r²SCAN+D4 run on orthorhombic HfO(SO4) (hafnium oxysulfate) (Cmcm, No. 63) finished: magnetization M = 0.00 Bohr magnetons per atom
anisotropic Eliashberg theory in PBEsol run on rock-salt tin antimonide finished: critical temperature within the anisotropic Migdal–Eliashberg formalism = 1.7 K [experiment: SnSb (phase not stated): superconducting temperature = 2.37 K]